formula	symmetry	system	method	remark	E_f [eV]
cristobalite-like BPO4	-	point defect B_i^{0}, 30-atom supercell, elemental reference states	DFT (PBEsol)	doubtful: it includes the strain energy of another functional's geometry	4.15
Ru-Rh-Ni-Al compound Ru3Rh2NiAl6	C2/m, No. 12	point defect V_Al^{0} (next to 2 Ni, 2 Rh and 4 Ru), 24-atom supercell, elemental reference states	AM05	doubtful: it includes the strain energy of another functional's geometry	4.42
CdZn2Se3	P63mc	neutral Zn vacancy (site 2 of 2), 48-atom cell, from the pure elements	PET-OMAD-S+D3(BJ) (machine-learned potential)	-	2.88
copper zinc gallium sulfide (CuZn2GaS4)	I-42m, No. 121	point defect V_S^{0}, 32-atom supercell, elemental reference states	DFT-LDA	doubtful: it includes the strain energy of another functional's geometry	3.78
ordered Ga0.2Al0.8P	I-4, No. 82	point defect V_Al^{0}, 30-atom supercell, elemental reference states	MS2	doubtful: it includes the strain energy of another functional's geometry	5.46
Mg5CdO6	C2/m	neutral Mg vacancy (site 2 of 3), 36-atom cell, from the pure elements	LAK	doubtful: it includes the strain energy of another functional's geometry	8.18
Sc3InN4	C2/m	neutral N vacancy (next to 6 Sc), 32-atom cell, from the pure elements	DFT (PBE)	-	3.64
Hg	P6/mmm, No. 191	point defect V_Hg^{0} (14-fold site), 27-atom supercell, elemental reference states	MACE-MPA-0 (machine-learned potential)	-	0.06
Pb5S3Se2	C2/m	neutral Pb vacancy (site 2 of 3), 30-atom cell, from the pure elements	DFT-LDA	doubtful: it includes the strain energy of another functional's geometry	2.46
Sn4S5Se3	R3m	neutral Se vacancy, 24-atom cell, from the pure elements	DFT (PBEsol)	-	1.41
6R-CaSi2	R-3m, No. 166	point defect V_Si^{0} (site 1 of 2), Ca-rich case, periodic cell with 24 atoms	PET-OMat-S (machine-learned potential)	-	0.22
yttrium tantalum niobium oxide (Y2TaNbO8)	P2, No. 3	point defect V_O^{0} (site 4 of 4), 24-atom supercell, elemental reference states	DFT (PBE)	-	6.29
scheelite SrWO4	-	point defect V_W^{0}, 24-atom supercell, elemental reference states	DFT (PBE)	doubtful: it includes the strain energy of another functional's geometry	17.09
Li-Rh-Pt-Ga compound Li2RhPtGa4	R-3m, No. 166	point defect V_Li^{0}, 32-atom supercell, elemental reference states	vdW-DF2	doubtful: it includes the strain energy of another functional's geometry	0.10
wurtzite ZnTe	-	point defect V_Zn^{0}, Zn-rich case, periodic cell with 36 atoms	DFT (PBEsol)	-	2.13
Ga4P3N	P-43m	neutral Cu interstitial, 32-atom cell, from the pure elements	revPBE	doubtful: it includes the strain energy of another functional's geometry	1.51
Al3AsP2	P3m1, No. 156	point defect Al_P^{0} (site 2 of 2), 24-atom supercell, elemental reference states	r2SCAN meta-GGA	doubtful	4.39
MgCd3Zn2O6	P3m1	neutral Zn-on-Cd antisite (site 3 of 3), 48-atom cell, from the pure elements	SevenNet-l3i5 (machine-learned potential)	-	-0.98
ordered Sn0.25Si0.25Ge0.5	P1, No. 1	point defect Ge_Si^{0} (site 3 of 3), 24-atom supercell, elemental reference states	DFT (PBE)	doubtful	-0.06
palladium indium arsenide (Pd5InAs)	P4/mmm, No. 123	point defect In_As^{0}, 28-atom supercell, elemental reference states	PET-OMat-S (machine-learned potential)	-	0.91
Bi2O2Se	I4/mmm	neutral Se-on-Bi antisite, 25-atom cell, from the pure elements	DFT (PBEsol)	doubtful: it includes the strain energy of another functional's geometry	2.81
Ga5Al2P2As5	Cm, No. 8	point defect V_Ga^{0} (site 5 of 5), 42-atom supercell, elemental reference states	DFT (PBE)	-	3.93
HfTaCr4N6	P3m1	neutral Hf-on-Ta antisite, 48-atom cell, from the pure elements	DFT (PBE)	not the ground state; doubtful	-0.56
YSc2N3	P4/mmm	neutral N vacancy (next to 4 Sc and 2 Y), 48-atom cell, from the pure elements	SevenNet-l3i5 (machine-learned potential)	-	3.04